First-principles data

HSE06 predicts that a Pd-for-Si substitution in β-trisilicon tetranitride (charge -3, spin 1/2, about C1 symmetry, nucleus: Si with 4 N at 1.65 to 1.77 Å, 3.22 Å from the atom with the most spin) (remark: the isotropic part lacks core polarization) has an isotropic ²⁹Si hyperfine coupling a of 7.50 MHz and an axial ²⁹Si hyperfine coupling b (A∥ = a + 2b) of -1.07 MHz.

PBEsol on HSE06 geometries predicts that a pair made of a Si vacancy and a Sn-for-Ge substitution in zinc-blende Si0.5Ge0.5 (F-43m, #216) (an ordered alloy, charge +1, spin 1/2, about Cs symmetry, nucleus: Si with 4 Ge at 2.39 to 2.40 Å, 2.4 Å from the atom with the most spin, mean of 2 alike) (remark: sensitive to the k-mesh; the isotropic part lacks core polarization) has an isotropic ²⁹Si hyperfine coupling a of -7.40 MHz and an axial ²⁹Si hyperfine coupling b (A∥ = a + 2b) of -3.46 MHz.

PBEsol on HSE06 geometries predicts that a pair made of an O interstitial defect and a Mg-for-Si substitution in 4H-carborundum (4H polytype, charge -1, spin 1/2, on the quasi-cubic site of Si, about Cs symmetry, nucleus: Si with 4 C at 1.81 to 1.88 Å, 1.81 Å from the atom with the most spin, mean of 2 alike) (remark: the isotropic part lacks core polarization) has an isotropic ²⁹Si hyperfine coupling a of 23.0 MHz and an axial ²⁹Si hyperfine coupling b (A∥ = a + 2b) of 0.53 MHz.

DD-PBE0 on HSE06 geometries gives a pair made of substitutional Ga and substitutional Au in elemental silicon (charge +1, spin 1/2, about Cs symmetry, nucleus: Si with 3 Si at 2.34 to 2.37 Å and 1 Ga at 2.39 Å, 6.12 Å from the atom with the most spin) (remark: the isotropic part lacks core polarization) an isotropic ²⁹Si hyperfine coupling a of -12.8 MHz and an axial ²⁹Si hyperfine coupling b (A∥ = a + 2b) of -4.92 MHz.